DFT results

Ag2YAsO4 (P2/m) / r2SCAN meta-GGA / volume 14 Å³/atom
SnHfBr6 (C2/m) / SCAN (remark: doubtful) / electron effective mass 0.65 m_e
Hf2FePtSb2 (I-42d) / DFT (PBEsol) / formation energy -0.8 eV/atom
Pd2InTe (P-6m2) / HSE06 hybrid DFT / lowest optical phonon at the zone centre (negative if imaginary) 96.20 cm⁻¹
W2Mo2Ni (P1), -0.75% isotropic strain within the (001) plane / r2SCAN meta-GGA / density of states within about 0.2 eV of the Fermi level 0.964 states/eV per atom / energy relative to the unstrained cell 1.720 meV/atom / mean in-plane stress, positive in tension -2.164 GPa
NbIrCoCu (F-43m) / HSE06 hybrid DFT / density of states within about 0.2 eV of the Fermi level 0.101 states/eV per atom
Fe2Pt3Ni2 (C2/m) / optPBE-vdW / density of states within about 0.2 eV of the Fermi level 1.008 states/eV per atom / spin polarisation near the Fermi level -42.47 % / largest spin moment on one atom 2.803 μB
SnPbMg2Se2Te2 (P3m1), -3% isotropic strain within the (0001) plane / DFT-LDA / theoretical smallest direct gap 1.421 eV
Ti5Ru6 (Immm) / r2SCAN meta-GGA / volume 15 Å³/atom
SnMn2F6 (P-31m) / MACE-MPA-0 (machine-learned potential) / elastic constant C44 25.06 GPa / Poisson's ratio (Hill average) 0.345 / longitudinal speed of sound in a polycrystal 4.876 km/s / transverse speed of sound in a polycrystal 2.370 km/s / elastic Debye temperature 313.5 K
LiO2Br (P42/ncm) / DFT-LDA (remark: doubtful: it relaxed to a cell whose proportions differ from the given one's by over 8%) / volume 12 Å³/atom
V3Zn (Pm-3m) / r2SCAN meta-GGA / volume 13 Å³/atom
MoFe2Pt3 (P4/mmm), -2.4% biaxial strain in the (001) plane / DFT (PBEsol) / lattice constant a 2.637 Å / lattice constant c 11.70 Å / density 16.19 g/cm³ / mean distance to the nearest neighbour 2.637 Å / shortest distance from Fe to its first shell of neighbours 2.637 Å / longest distance from Fe to its first shell of neighbours 2.681 Å
Sn4PbSiN2 (P2/m) / HSE06 hybrid DFT / theoretical band gap 0.0 eV
Ag3In2Sn3 (R-3m) / HISS (remark: doubtful: it relaxed to a cell whose proportions differ from the given one's by over 8%; without LO-TO splitting) / highest zone-center phonon 180 cm-1
CsLiHgF6 (P312) / r2SCAN meta-GGA / density of states within about 0.4 eV of the Fermi level 0.602 states/eV per atom
Sn2In2Te5 (P3m1), P3m1 order with 36% unlike pairs / rMS-RPBEl (remark: doubtful: it includes the strain energy of another functional's geometry) / energy relative to the P-3m1 order with 29% unlike pairs -0.945 meV/atom
MoCo3 (P-6m2) / PBEsol+DMFT / largest lasting moment of a d shell in the paramagnet 0.750 μB / largest instantaneous moment of a d shell 1.745 μB / mass enhancement of the quasiparticles 1.913
Ti8CoZn3 (P4/mmm), under +3% shear between [110] and [001] / BEEF-vdW / density of states within about 0.4 eV of the Fermi level 0.904 states/eV per atom / spin polarisation near the Fermi level -0.23 % / largest spin moment on one atom 0.615 μB
Mg5Zr3 (I4/mmm), -4.5% isotropic strain within the (001) plane / HSE06 hybrid DFT / volume 21 Å³/atom
Al3BN2Sb2 (Pm) / DFT-LDA / formation energy -0.5 eV/atom
Cd4HfSiO8 (P2/m) / LAK (remark: doubtful: it includes the strain energy of another functional's geometry) / formation energy -2.2 eV/atom
Ag7Sn (Fmmm) / r2SCAN+SOC / density of states within about 0.2 eV of the Fermi level 0.231 states/eV per atom
RuAl2 (Fddd), +2% isotropic strain within the (001) plane / HSE06 hybrid DFT / theoretical smallest direct gap 1.675 eV / energy relative to the unstrained cell 12.14 meV/atom / mean in-plane stress, positive in tension 6.806 GPa
Ta2V2CrRh (Pm) / DFT (PBEsol) / density of states within about 0.4 eV of the Fermi level 0.782 states/eV per atom
FePt5 (C2/m) / PET-OMat-S (machine-learned potential) / formation energy -0.1 eV/atom
Ca3V2O8 (C2/m), ε_[010] = -1.5%, uniaxial / evGW@r2SCAN / theoretical band gap 7.0 eV [experiment: unstrained Ca3V2O8 (R3c): optical gap = 3.5 eV (fundamental absorption boundary, optical absorption)]
AgSnGaF6 (P3), +0.75% isotropic strain within the (0001) plane / r2SCAN+rVV10 / volume 13 Å³/atom
Mg2SnTe4 (I-42m) / SG4 / volume 35 Å³/atom
WMoS3Se, freestanding sheet / HISS (remark: doubtful) / electron affinity 4.2 eV
GaAlB2As4 (Amm2) / PET-OMat-S (machine-learned potential) / volume 19 Å³/atom
Be2SnPbSb4 (I-4) / DFT (PBEsol) / volume 28 Å³/atom